Calculated properties

| formula | space group | case | theory | remark | result |
|---|---|---|---|---|---|
| V4CrMn3 (110) surface | P4/mmm | 10.1 Å film | DFT-PBEsol | - | vacuum work function 4.81 eV |
| Cr4Al13Si4 | I-4m2 | - | DFT (r2SCAN) | - | DOS near E_F (about ±0.4 eV) 0.304 states/eV per atom; near-E_F spin polarization 5.44 %; maximum local spin moment 0.577 μ_B |
| Ni6AuIn4Bi | P-6m2 | Pb at the In position (site 2 of 3), 1 in 12 | vdW-DF | doubtful: it includes the strain energy of another functional's geometry | substitution energy E_sub 0.52 eV |
| Rb2AgRhCl6 (110) surface | Fm-3m | 7.0 Å film | DFT-PBEsol | - | surface formation energy 0.27 J m⁻² |
| Li2GeS3 | Imm2 | - | DFT-PBEsol | - | electron effective mass 0.42 m_0 |
| TaV2 Laves phase | Fd-3m | Cd at the vanadium position, 1 in 16 | DFT-PBEsol | - | substitution energy E_sub 1.12 eV |
| InAlTe2 | R3m | (11-20) surface, 10.1 Å film | DFT (r2SCAN) | - | E_vac − E_CBM 4.35 eV |
| InAlS3 | C2/m | - | HSE06+D3 | - | V/N 23.6 Å³/atom |